Simulation summary

crystal  system  theory  remark  smallest pseudocubic lattice constant [Å]  middle pseudocubic lattice parameter [Å]  longest pseudocubic lattice parameter [Å]
antipolar Pbca ZrO₂ co-doped with 3.12% Al and 3.12% Ga on the cation sublattice and charge-compensated by 1.56% vacancies on the O sublattice  stress-free, one quasi-random Zr30AlGaO63 cell  DFT (LDA)  not checked against measurements  4.975  5.026  5.185
monoclinic P21/c Hf₀.₅Zr₀.₅O₂ with 12.5% cation-site Al doping and 3.12% of O sites vacant for charge compensation  clamped to the polar phase's (111) plane at -2% biaxial strain, in its own lowest orientation, one quasi-random Hf14Zr14Al4O62 cell  DFT-PBEsol  not checked against measurements; the monoclinic phase is strongly distorted  5.036  5.100  5.283
tetragonal (P42/nmc) ZrO2 with Lu on 6.25% of the cation sites and compensating vacancies on 1.56% of the O sites  clamped to the polar phase's (111) plane at 0% biaxial strain, in its own lowest orientation, one quasi-random Zr30Lu2O63 cell  r2SCAN+rVV10  not checked against measurements  5.089  5.098  5.197
monoclinic (P21/c) Hf0.5Zr0.5O2 with Ga on 6.25% of the cation sites and compensating vacancies on 1.56% of the O sites  clamped to the polar phase's (001) plane at +3% biaxial strain, in its own lowest orientation, one quasi-random Hf15Zr15Ga2O63 cell  DFT-PBEsol  not checked against measurements  5.084  5.174  5.392
layer-doped t-HfO₂ (P42/nmc, Al cation fraction 12.5%, adjacent cation planes parallel to the polar phase's ac plane filled in succession, charge compensated by vacancies on 3.12% of the O sublattice)  stress-free, Hf28Al4O62 cell  DFT-HSE06  not checked against measurements; the tetragonal cell is distorted, and is tetragonal only on average  5.019  5.063  5.112
monoclinic (P21/c) ZrO2 with Cr on 18.8% of the cation sites and compensating vacancies on 4.69% of the O sites  stress-free, one quasi-random Zr26Cr6O61 cell  r2SCAN+rVV10  not checked against measurements  5.111  5.128  5.277
charge-compensated Gd-doped tetragonal Hf₀.₅Zr₀.₅O₂ (P42/nmc) with Gd on 12.5% of cation sites and vacancies on 3.12% of O sites  clamped to the polar phase's (111) plane at -2% biaxial strain, in its own lowest orientation, one quasi-random Hf14Zr14Gd4O62 cell  DFT-r2SCAN  not checked against measurements; the tetragonal cell is distorted, and is tetragonal only on average; nearer to cubic than to tetragonal  5.111  5.137  5.150
charge-compensated Sr-doped tetragonal ZrO₂ (P42/nmc) with Sr on 3.12% of cation sites and vacancies on 1.56% of O sites  clamped to the polar phase's (111) plane at -1% biaxial strain, in its own lowest orientation, one quasi-random Zr31SrO63 cell  DFT-PBEsol  not checked against measurements  5.081  5.081  5.180
polar orthorhombic (Pca21) HfO2  clamped to the polar phase's (001) plane at -1% biaxial strain, in its own lowest orientation  DFT-r2SCAN  not checked against measurements  4.980  5.091  5.194
Pbca-phase Hf₀.₅Zr₀.₅O₂:Y (Y on 6.25% of cation sites) with compensating vacancies on 1.56% and further uncompensated vacancies on 3.12% of O sites  stress-free, one quasi-random Hf15Zr15Y2O61 cell  r2SCAN+rVV10  not checked against measurements  5.034  5.070  5.251
antipolar orthorhombic (Pbca) ZrO2  clamped to the polar phase's (001) plane at -3% biaxial strain, in its own lowest orientation  r2SCAN+rVV10  not checked against measurements  4.909  5.113  5.303
charge-compensated Mg-doped tetragonal HfO₂ (P42/nmc) with Mg on 3.12% of cation sites and vacancies on 1.56% of O sites  clamped to the polar phase's (001) plane at 0% biaxial strain, in its own lowest orientation, one quasi-random Hf31MgO63 cell  DFT-PBEsol  not checked against measurements; the tetragonal cell is distorted, and is tetragonal only on average  5.015  5.078  5.221